At the HSE06 hybrid DFT level, Ti2N2S (Cmc21) (-1% uniaxial strain along [001]) shows a theoretical minimum direct band gap of 2.240 eV.
According to SCAN, MgPd5AlGa (I4mm) has an average DOS within approximately ±0.2 eV of the Fermi level of 0.333 states/eV per atom.
At the DFT (PBEsol) level, Pb5SSe4 (Immm) (remark: doubtful) shows a harmonic average of the effective mass of holes over crystal directions of 0.106 m₀.
At the SevenNet-l3i5 (machine-learned potential) level, BiSe2 (Ibam) (remark: doubtful) shows a volume per atom of 28.1 Å3/atom.
According to r2SCAN meta-GGA, Sc3Sb2Te (P63/mmc) (+2% uniaxial strain along [1-100]) has an average DOS within approximately ±0.4 eV of the Fermi level of 0.420 states/eV per atom, a strain energy of 2.682 meV/atom and a longitudinal stress in uniaxial tension (+) or compression (−) of 1.740 GPa.
According to DFT (PBEsol), AgCu4CoSn2 (Pmm2) has an E_f of 0.05 eV/atom.
At the DFT (PBEsol) level, ordered Mg0.4Cd0.4Hg0.2Te (Cm) (ε_biax = +1% in the (001) plane) shows an effective mass of electrons of 0.09 m₀.
At the r2SCAN meta-GGA level, Cu3Ti-type Cu3Sn ([010] axis strained uniaxially by +1.2%) shows a longest Cu–X distance (X = first-shell neighbor) of 2.968 Å and an average transverse strain of -0.411 %.
At the r2SCAN meta-GGA level, Pb4GeTe5 (R-3m) shows a B_0 of 44 GPa.
According to optB88-vdW, BaZnSb2 (P4/nmm) has an E_f of -0.64 eV/atom.
According to rev-vdW-DF2, HfMo3S6Te2 (P3m1) has an E_f of -0.89 eV/atom.
At the DFT (PBEsol) level, Ba5Sn (P4/mmm) shows a B_0 of 11 GPa.